Calculated properties

At the r²SCAN level, the A15 Fe(001) surface (space group #223) (5.0 Å thick film) shows an average nearest-neighbor distance of 2.329 Å, a geometric slab thickness excluding atomic radii of 4.593 Å and a smallest interatomic separation of 2.265 Å.
At the HSE06 level, Mn substituting for Fe in Fe2Pd5 (space group P-1) (1 in 8) (remark: doubtful: the cells may be in different spin or electronic states, so their differences needn't come from the stated change) shows a ΔE_sub of -0.62 eV.
At the optB88-vdW level, a neutral native Si interstitial in lanthanum ruthenium silicide La2Ru5Si4 (space group #69) (33-atom supercell, referenced to the pure elements) (remark: doubtful: it includes the strain energy of another functional's geometry) shows a defect formation energy of 2.15 eV.
According to rev-vdW-DF2, a neutral Ge-on-Ti antisite defect (site 1 of 2) in titanium niobium germanide Ti3NbGe8 (space group #21) (24-atom supercell, referenced to the pure elements) (remark: doubtful: it includes the strain energy of another functional's geometry) has a defect formation energy of 3.90 eV.
At the LDA level, the (110) surface of Ir4CoAl5 (space group P4/mmm) (8.4 Å film) shows an electronic density of states near the Fermi level (within about 0.2 eV) of 0.507 states/eV per atom.
At the PBEsol level, the (10-10) surface of V6Au (space group R-3) (16.1 Å film) shows a calculated band gap of 0.00 eV.
According to PET-OMAD-S (machine-learned potential), Ga substituting for Si (site 3 of 3) in Ti3Ta3Si4 (space group C2) (1 in 12) has a ΔE_sub of 0.86 eV.
At the r²SCAN level, the palladium sulfide Pd4S (space group #114) shows a heat of formation of -0.22 eV atom⁻¹. In the lab, it shows a formation enthalpy of -16.5 kcal/mol (298 K).
According to rVV10, a neutral Se-on-Te antisite in Pt3S2Se2Te2 (space group C2/m) (27-atom cell) has an electronic density of states near the Fermi level (within about 0.4 eV) of 0.288 states/eV per atom.
According to PET-OMAD-S (machine-learned potential), Cd5HgS5Se (space group #6) has an average volume per atom of 25.4 Å³ per atom.
According to HSE06, the potassium cadmium iridium chloride KCdIrCl6 (space group #5) has a calculated band gap of 3.81 eV.
At the PBEsol level, Sb substituting for Te (site 1 of 3) in ordered Cd0.5Hg0.5S0.625Te0.375 (space group #6) (site fraction 1/6) (remark: doubtful: the moment doesn't fit the electron count, so bands are partly filled on this k-mesh) shows a calculated energy separation between the highest filled and lowest empty states of 0.000 eV.
According to BEEF-vdW, the ordered Sn0.5Ge0.5O2(001) surface (space group #47) (9.8 Å thick film) has a calculated band gap of 1.08 eV.
According to HSE06, Ag substituting for W (15-fold site) in tungsten silicide W5Si3 (space group #15) (site fraction 1/20) has an electronic density of states near the Fermi level (within about 0.4 eV) of 0.402 states/eV per atom.
According to LDA, the neutral B interstitial in chromium tin selenide CrSn4Se8 (space group #166) (26-atom supercell, referenced to the pure elements) (remark: doubtful: it includes the strain energy of another functional's geometry) has a defect formation energy of 1.12 eV.
At the WC level, the neutral Cu interstitial in lanthanum scandium oxide LaSc3O6 (space group #146) (40-atom supercell) shows a total magnetic moment per cell of 1 μB and a largest on-site spin moment of 0.286 μB.